DFT results

Task: estimate the rev-vdW-DF2 result for NHNH* → 2 NH* on Ru(10-11) (remark: this method missed its lab check).
Answer: intrinsic activation energy of the surface step, from the adsorbed reactant 0.57 eV and apparent activation barrier, referenced to the gas-phase reactant -2.84 eV

Q: What does optB88-vdW//rev-vdW-DF2 give for the formation of 2 H* from surface-bound H2 on the (110) facet of Mo with CO already adsorbed at an areal density of 7.1 nm⁻² (1.12 nm² surface supercell) (remark: the same calculation in rev-vdW-DF2 missed its lab check on clean surfaces' barriers)?
A: The intrinsic activation energy of the surface step, from the adsorbed reactant is 0.16 eV, the reverse barrier height, Eb,rev, from products at infinite separation on the surface is 0.95 eV, the apparent activation barrier, referenced to the gas-phase reactant is -0.14 eV and the difference in gas-referenced transition-state energy between the covered and clean surfaces (covered − clean) is 0.13 eV.

Task: estimate the optB88-vdW//rev-vdW-DF2 result for the reaction Rh(acac)(cod)* → Rh(CH3C(O)CHC(CH2)O)(cod)* + H* on Rh(111) precovered with 5.7 NH per nm² (1.57 nm² cell, acac: acetylacetonate, cod: 1,5-cyclooctadiene) (remark: the same calculation in rev-vdW-DF2 missed its lab check on clean surfaces' barriers).
Answer: intrinsic activation energy of the surface step, from the adsorbed reactant 1.63 eV